## ZnTe (space group F-43m), Na on Zn's site at the perfect screw dislocation, Burgers vector 1/2⟨110⟩, line along ⟨110⟩, lowest core structure found, one defect per 17.3 Å of line
r²SCAN results
distance from Na to its nearest atom (in the bulk, charge -1): 2.87 Å
Löwdin charge of Na (in the bulk, charge -1): 0.58 e

## six-coordinated surface site of GaF3(01-12), reaction GaBr2* + F* + HBr(g) → GaBr3* + HF(g) at a top Ga atom (originally bonded to 6 F), 2.01 nm^2 surface supercell
ωB97M-V//r2SCAN+rVV10 results
remark: not checked against measurements; a state may be metastable
reaction energy of the ligand's uptake: 0.71 eV

## reaction Mn(NH2)(CO)3(g) + e⁻ → Mn(NH2)(CO)2⁻(g) + CO⁺(g) + e⁻
CCSD(T)//ωB97X-D3(BJ) results
remark: not checked against measurements; some of this molecule's thresholds have a large triples correction; a ground state's spin is unsure
thermochemical threshold energy at 0 K: 14.30 eV

## Be_Ir in a-Ir45Ta55, sample mean, one value per site
RPBE on r2SCAN geometries results
remark: the same calculation in r2SCAN missed its lab check; a learned potential made the glass; only 2 sites gave a value; sites were chosen for an easy hop of the host's atom
activation energy of the vacancy hop relative to Ir's own (barrier difference less binding): 0.35 eV

## Mo (space group Im-3m), randomly placed Ag atoms on Mo sites, 12.0 per 100 lattice sites, atoms at rest, averaged over directions
LDA + Kubo-Greenwood on PBEsol geometries results
residual resistivity: 63.1 μΩ cm
residual resistivity per defect concentration: 5.3 μΩ cm per % of sites

## gaseous LaCp2(SiH3)⁻, doublet, anion of: bis(cyclopentadienyl)(silyl)lanthanum
ωB97X-D3(BJ) results
shortest La-C distance (center to ligand): 2.771 Å
longest La-C distance (center to ligand): 2.834 Å
La-Si distance: 3.044 Å
Cp-La-Cp angle: 128 degrees
Cp-La-Si angle: 100 degrees

## non-crystalline Ga-Zn oxide of metal composition Ga:Zn = 1:1, O atom (bonded to 1 Ga and 2 Zn; 3.57 Å from the defect) at interstitial H (charge +1; as a hydroxyl; nearest metals Zn at 2.4 Å, Ga at 2.4 Å, Zn at 2.4 Å, Ga at 2.6 Å and Zn at 3.0 Å)
LAK on r2SCAN geometries results
remark: such values missed their lab check; a learned potential made the glass
quadrupole coupling C_Q of ¹⁷O: 4.86 MHz

## precursor complex in the gas-phase ligand metathesis of RhF6 with BCl3 giving RhClF5 and BCl2F, total spin 3/2
r2SCAN-D4//ωB97X-D3(BJ) results
remark: not checked against measurements
enthalpy at 298 K relative to the separated reactants: -36.1 kJ/mol

## θ-Al2O3 (space group C2/m), Hf on Al's site next to Mg on Al's site, charge +1, spin 1/2, on the Al site with 6 O at a mean 1.93 Å and the Al site with 6 O at a mean 1.93 Å, about C1 symmetry, nucleus: Al with 6 O at 1.87 to 1.96 Å, 1.96 Å from the atom with the most spin
HSE06 results
remark: HSE06, which gave the structure, may spread the hole too far; the isotropic part lacks core polarization
principal ²⁷Al hyperfine value (smallest in size): -13.6 MHz
principal ²⁷Al hyperfine value (middle in size): -16.7 MHz
principal ²⁷Al hyperfine value (largest in size): -16.7 MHz

## gaseous NbH2Cp2(OH)
ωB97X-D3(BJ) results
dipole moment: 2.41 D

## the reaction chd* → cyclo[CH2CHCHCHCHCH]* + H* on Ru(0001) precovered with 1.9 chd per nm², 1.59 nm² cell, chd: 1,3-cyclohexadiene
harmonic transition-state theory on RPBE//rev-vdW-DF2 results
remark: any barrier to entering the layer is left out; may be too fast, as any rise to the separated fragments isn't counted
log10 of the reaction probability per collision from the gas (300 °C, if the layer doesn't block it): -6.6

## gas-phase cleavage of MoF5(NiPr2)⁺ into MoF5 and the rearranged NiPr2⁺ cation
ωB97M-V//ωB97X-D3(BJ) results
remark: not checked against measurements; the ion is at best metastable
dissociation energy at 0 K: -2.66 eV

## step in which adsorbed Ti(CH3)Cl3 and adsorbed SiH3 react to give adsorbed Ti(CH3)Cl2 and adsorbed SiH3Cl on Si/Ti-terminated Ti5Si3(0001)
RPBE//rev-vdW-DF2 results
remark: the program warned about an electronic state; a lower minimum lies just before the saddle; no saddle was found on the path
energy of the proposed path's top above the separately adsorbed reactants: 1.21 eV

## clean β-Si3N4(0001) slab, C atom (bonded to 3 H and C; C-C 1.52 Å) of intact adsorbed GaEt3, adsorption density 0.67 nm⁻²
r2SCAN+rVV10 results
remark: the surface is metastable, as it has a lower form; partly dissociated, with a bond stretched by over 18%; at best metastable, as a reacted form is lower
shortest bond length C-H: 1.09 Å
longest bond length C-H: 1.12 Å
height above the adsorbate-free surface's top heavy atom: 2.0 Å

## MgF2 (110) surface, ligand transfer F* + BCl3 → Cl* + BFCl2, which hands Cl to a top Mg atom (originally bonded to 5 F; already with 1 Cl in place of as many F), 1.58 nm^2 surface supercell
RPBE//r2SCAN+rVV10 results
remark: not checked against measurements; the product has a lower form
reaction energy (from the separated reactants to the separated products): 0.68 eV
desorption energy of the gaseous product: -0.11 eV

## reaction Rh(EtCp)(cod)* → Rh(cyclo[C(CHCH3)CHCHCHCH])(cod)* + H* on Rh(111) precovered with 10.2 H per nm², 1.57 nm² cell, cod: 1,5-cyclooctadiene
RPBE//rev-vdW-DF2 results
remark: any barrier to entering the layer is left out
energy of the transition state relative to the gas-phase reactant: 1.37 eV

## the aqueous oxidation of the Ge-Si bond of Ge(OSiH3)3-SiH3 (a cluster model of SiGe under its native oxide) by HO2⁻, 3 further explicit waters, etchant at 1 mol/L, multistep oxidation
ωB97M-V/C-PCM//B3LYP-D4 results
remark: this method missed its lab check; another path, with a much lower barrier, may be taken instead; ωB97M-V's barriers for Ge and SiGe are far above those from measured etch rates
Gibbs energy barrier at 25 °C (largest rise from the reactants or any minimum reached first, even off the path): 63.2 kJ/mol
log10 of the Eyring rate per bond in s⁻¹ (25 °C, 1 mol/L of etchant): 1.7

## single Sb adatom on bare C54-TiSi2(001), reacted surface configurations included
GGA-PBEsol results
remark: the same calculation in r2SCAN+rVV10 missed its lab check; it reacts with the surface, and a lower structure may well be missing; the thin slab distorts; the surface is metastable, as it has a lower form
binding energy against the free atom (positive if bound): 4.36 eV

## BN (space group F-43m), S on N's site next to a vacancy of N, charge +1, spin 1/2, about Cs symmetry, nucleus: B with 4 N at 1.55 to 1.57 Å, 2.45 Å from the atom with the most spin, mean of 2 alike
HSE06 results
remark: a lower, rearranged state exists; in a test radical the isotropic part was over 25% off the all-electron value
isotropic ¹¹B hyperfine coupling a: 8.29 MHz
axial ¹¹B hyperfine coupling b (A∥ = a + 2b): 1.04 MHz

## non-crystalline Ga-Zn oxide of metal composition Ga:Zn = 5:1, O atom (bonded to 2 Ga and 1 Zn; 2.86 Å from the defect) at an O vacancy (charge 0; the missing O was bonded to 3 Ga; nearest metals Ga at 1.5 Å, Ga at 1.6 Å, Ga at 2.1 Å, Ga at 3.6 Å and Ga at 3.7 Å)
LAK on r2SCAN geometries results
remark: such values missed their lab check; a learned potential made the glass
quadrupole coupling C_Q of ¹⁷O: 4.46 MHz

## As1 B1 (space group F-43m), Cd_B substitutional defect at a 90° Shockley partial with B core, Burgers vector 1/6⟨112⟩, line along ⟨110⟩, glide plane (111), core structure: glide set, with the double-period reconstruction, one defect per 13.5 Å of line
r²SCAN results
remark: not checked against measurements
transition level above the bulk valence band (+1/0, at the core): 0.33 eV
transition level above the bulk valence band (0/-1, in the bulk): 0.16 eV

## metal-ferroelectric-metal stack of (111)-oriented Pca2_1 Hf0.5Zr0.5O2 and Ir(111) electrodes at zero bias, 6 cation planes thick, ordered alloy, fcc Ir strained to fit the film, abrupt single-domain model, polarization counted from cubic fluorite, with 1/2 O added for each outermost cation at its top interface, polarized away from the top interface
r2SCAN+rVV10 results
remark: not checked against measurements; includes any change in the interface's reconstruction
energy change from the stoichiometric interface (relative to O2 at 0 K, uncorrected): -1.39 eV per O added

## O interstitial near the interface of SiO2 on both c-plane faces of 4H-SiC (model no. 3), 0.1 Å into the 4H-SiC from interface 1, the Si face, (0001), of 4H-SiC against SiO2, bonded to 1 C + 1 Si at charge 0
HSE06 results
remark: one site in one model
net spin moment (charge state 0): 0.00 μB
length of the O atom's shortest bond, to C (charge state 0): 1.449 Å
intrinsic atomic orbital (IAO) charge of the O atom (charge state 0): -0.65 e

## hydroxylated (101) face of α-cristobalite SiO2 with 4.9 OH nm⁻² present as single silanols, band of the Si-O stretch of OH bonded to Si (mixed with the bend of OH bonded to Si; motion of the slab's own bonds; 7 modes per cell) at the reacting site before the step O-SiMe3* + BCl3 → O-BCl2* + SiMe3Cl (earlier: SiMe3(NMe2) binds at O-H and loses NMe2 as HNMe2), supercell cross-section 1.6 nm²
GGA-PBEsol results
remark: not checked against measurements
infrared intensity (per cell, field normal to the surface): 440 km/mol

## reaction Al(dmap)Cl2* → AlCl2* + dmap* on Al/Cu-terminated η2-CuAl(001) (axes b < c < a), dmap: 1-dimethylamino-2-propoxide
harmonic transition-state theory on rev-vdW-DF2 results
remark: this method missed its lab check on barriers; the surface itself rearranges; DFT didn't follow the whole path
log10 of the forward rate constant in s⁻¹ (200 °C): 3.1
log10 of the forward rate constant in s⁻¹ (300 °C): 4.9
log10 of the forward rate constant in s⁻¹ (400 °C): 6.1
log10 of the backward rate constant in s⁻¹ (300 °C, per site at unit coverages): 7.4
log10 of the reaction probability per collision from the gas (300 °C): 0.0

## GaP (F-43m) with Te on 6.25% of the P sites (1.5×10²¹ cm⁻³), periodic array of neutral dopants, at the undoped r2SCAN lattice, no spin-orbit coupling
LAK on r2SCAN geometries results
remark: not checked against measurements
theoretical band gap of the undoped host: 2.241 eV

## N1 Zr1 (space group Fm-3m), isolated 3.04 nm thick (111) slab, 23 atomic layers, symmetric Zr termination
PBEsol on rescaled r2SCAN geometries results
remark: functionals differ widely on its moments; another spin state competes
density of states at the Fermi level: 0.470 states/(eV atom)

## the reaction SiH3N(CH3)2* → SiH2N(CH3)2* + H* on Si-terminated NiSi2(111) precovered with 15.6 Ni per nm², 1.15 nm² cell
RPBE//rev-vdW-DF2 results
activation barrier from the adsorbed reactant: 0.53 eV
energy of the transition state relative to the gas-phase reactant: -0.54 eV

## MgZnSe2 (space group P-4m2), Co on Zn's site, an ordered alloy
HSE06 results
distance from the Co atom to its nearest neighbour, Se (charge 0): 2.45 Å
displacement of the Co atom from the lattice site (charge 0): 0.00 Å
distance from the Co atom to its nearest neighbour, Se (charge -1): 2.43 Å
displacement of the Co atom from the lattice site (charge -1): 0.13 Å

## Mg-doped GaAlAs2 (P-4m2, 3.12% of Ga sites substituted, 3.4×10²⁰ cm⁻³), ordered alloy phase, periodic dopants in the neutral charge state, undoped r2SCAN lattice vectors, spin-orbit effects omitted
TASK on r2SCAN geometries results
remark: not checked against measurements
Fermi level below the valence band edge (undoped host with as many holes in rigid bands): 0.126 eV
density of states at the Fermi level (undoped host with as many holes in rigid bands): 4.5e+21 per eV per cm³

## reaction HfHCpN* → HfCpN* + H* on Hf/N-terminated HfN(100)
harmonic transition-state theory on RPBE//rev-vdW-DF2 results
log10 of the forward rate constant in s⁻¹ (200 °C): 0.2
log10 of the forward rate constant in s⁻¹ (300 °C): 2.5
log10 of the forward rate constant in s⁻¹ (400 °C): 4.1
log10 of the backward rate constant in s⁻¹ (300 °C, per site at unit coverages): 8.6

## Ge–Ge bond rupture on OH⁻ attack in aqueous medium (germanium represented by the cluster Ge(OH)2F–GeH3), 3 additional explicit water molecules, 1 M etchant, associative mechanism
LC-ωPBE-D3(BJ)/SMD//B3LYP-D4 results
remark: this method missed its lab check
Gibbs energy of the reactant complex relative to the separated reactants (25 °C): 3.4 kJ/mol
Gibbs energy of the first transition state relative to the separated reactants (Ge-O forms and 2 H transfers, 25 °C): 24.6 kJ/mol
Gibbs energy of the first intermediate relative to the separated reactants (adduct, 25 °C): -10.5 kJ/mol
Gibbs energy of the second transition state relative to the separated reactants (Ge-Ge breaks, 25 °C): 91.4 kJ/mol
Gibbs energy of the second intermediate relative to the separated reactants (with the bond broken and a new group on the center, 25 °C): 83.1 kJ/mol
Gibbs energy of the third transition state relative to the separated reactants (Ge-O forms, 25 °C): 86.8 kJ/mol